formula; method; remark; result
Mg2NF(001) (I41/amd)/silicon(100) (Fd-3m) interface; r2SCAN+rVV10 with HSE06 band edges; -; "valence band offset Ev(film) − Ev(substrate) -1.86 eV; conduction band offset Ec(film) − Ec(substrate) 0.699 eV"
AlInAs2(112) (P-4m2) [zincblende (110)]/boron subarsenide (10-11) (R-3m) interface; r2SCAN+rVV10 with HSE06 band edges; -; "valence band offset Ev(film) − Ev(substrate) 0.878 eV; conduction band offset Ec(film) − Ec(substrate) -1.11 eV"
scandium digermanide (010) (Cmcm) grown on aluminum antimonide (100) (F-43m); r2SCAN+rVV10; this method failed a lab check: work of separation; W_sep 1.54 J m-2
platinum(110) (Fm-3m) grown on copper aluminum oxide (01-12) (R-3m); r2SCAN+rVV10; this method failed a lab check: work of separation; W_sep 1.57 J m-2
P31c Si3N4(10-10) on Pnma Sb2Se3(100); r2SCAN+rVV10 with HSE06 band edges; -; "valence band offset Ev(film) − Ev(substrate) -1.67 eV; conduction band offset Ec(film) − Ec(substrate) 3.13 eV"
Ia-3 Dy2O3(110) on F-43m SiC(110); r2SCAN+rVV10 with HSE06 band edges; 4f levels left out; "valence band offset Ev(film) − Ev(substrate) -1.92 eV; conduction band offset Ec(film) − Ec(substrate) 1.35 eV"
magnesium indium sulfide (100) (Fd-3m)/zinc sulfide (100) (F-43m) interface; r2SCAN+rVV10 with HSE06 band edges; -; "valence band offset Ev(film) − Ev(substrate) -0.0949 eV; conduction band offset Ec(film) − Ec(substrate) -0.772 eV"
HZO(001) (P21) [ferroelectric hafnia (100)]/manganese sulfide (100) (Fm-3m) interface; r2SCAN+rVV10 with HSE06 band edges; -; "valence band offset Ev(film) − Ev(substrate) -2.97 eV; conduction band offset Ec(film) − Ec(substrate) -0.0697 eV"
Pmn21 Ag3PS4(010) on P42/nmc ZrO2(101); r2SCAN+rVV10 with HSE06 band edges; -; "valence band offset Ev(film) − Ev(substrate) 2.31 eV; conduction band offset Ec(film) − Ec(substrate) -1.08 eV"
chromium aluminum carbide (10-10) (P63/mmc) grown on copper(100) (Fm-3m), fit 4; r2SCAN+rVV10; -; "W_sep 2.25 J m-2; minimum interfacial distance 2.11 angstrom; work function difference (film minus the substrate) -0.177 eV"
Pmc21 ScAlN2(100) [wurtzite (11-20)] on Pnnm OsP2(010), fit 2; r2SCAN+rVV10 with HSE06 band edges; -; "valence band offset Ev(film) − Ev(substrate) -1.20 eV; conduction band offset Ec(film) − Ec(substrate) 1.63 eV"
2D heterostructure platinum ditelluride/PtSeS; HSE06 with r2SCAN's spin-orbit shift; unreliable, as it has next to no gap; "theoretical energy gap of the bottom layer 2.11 eV; theoretical energy gap of the top layer 0.646 eV"